DFT results

Task: estimate the LAK on r2SCAN geometries result for a Zn atom (bonded to 4 O; 2.37 Å from the defect) at interstitial H (charge +1; as a hydroxyl; nearest metals Zn at 2.4 Å, Zn at 2.4 Å, Zn at 2.4 Å, Ga at 2.4 Å and In at 2.7 Å) in reduced-density amorphous InGaZnO4 (ρ = 5.53 g cm⁻³) (remark: such values missed their lab check; a learned potential made the glass).
Answer: ⁶⁷Zn quadrupolar coupling constant C_Q 26.1 MHz